DFT results

Within rev-vdW-DF2, Na2IrF6 (space group P-31m) is found to have a cell volume per atom of 13.4 Å³/atom.